[DFT (r2SCAN)] V2In2N (R-3m, rhombohedral): DOS near EF (about ±0.2 eV) = 0.656 states/eV per atom
[rVV10] In2H2IBr3 (P3m1, trigonal), on the lattice of Sc2H2IBr3: DOS near EF (about ±0.2 eV) = 0.264 states/eV per atom
[DFT (PBEsol)] Pt3Au2 (R-3m), +4.5% shear strain between [11-20] and [0001]: DOS near EF (about ±0.2 eV) = 0.982 states/eV per atom, strain energy per atom = 3.339 meV/atom, τ = 1.526 GPa
[revTPSS] Ga2BSb3 (P3m1, trigonal): DOS near EF (about ±0.2 eV) = 0.046 states/eV per atom
[DFT (r2SCAN)] Hf2RhPt3 (P4mm, tetragonal), on the lattice of Hf2RhAu3: DOS near EF (about ±0.2 eV) = 0.846 states/eV per atom
[DFT-LDA] SrNiMnZn (R3m, rhombohedral): DOS near EF (about ±0.2 eV) = 0.972 states/eV per atom, average vF = 2.321 10⁵ m/s, near-EF spin polarization = -42.75 %, maximum site-projected spin moment = 2.787 μB
[TPSS] Zn2Cu (P4/nmm, tetragonal), -3.6% biaxial strain in the (001) plane, other dimensions held: DOS near EF (about ±0.2 eV) = 0.207 states/eV per atom
[hybrid DFT (HSE06)] Ga2AlBSb4 (P3m1, trigonal), +2% biaxial strain in the (0001) plane: DOS near EF (about ±0.2 eV) = 0.028 states/eV per atom, strain energy per atom = 8.532 meV/atom, mean biaxial stress (tension positive) = 2.533 GPa